{"compound": "YLaO4(010) surface", "space_group": "Cm", "system": "t_film = 7.9 Å", "method": "HISS", "VBM depth below vacuum [eV]": 5.60}